First-principles data

LDA gives monoclinic (P21/c) HfO2 with Ge on 18.8% of the cation sites (stress-free, one quasi-random Hf26Ge6O64 cell) (remark: not checked against measurements; the monoclinic phase is strongly distorted) a pseudocubic lattice parameter, shortest axis of 5.009 Å, a bpc (apc ≤ bpc ≤ cpc) of 5.015 Å and a pseudocubic long-axis length of 5.274 Å.